Simulation summary

compound & symmetry & functional & result \\
\hline
C14H12BrClOS & P1 & r2SCAN+rVV10 & formation energy per atom -0.06 eV/atom \\
K2RhPu3O12 & P1 & r2SCAN+U & calculated direct band gap 0.57 eV; calculated energy gap including spin-orbit interaction 0.35 eV \\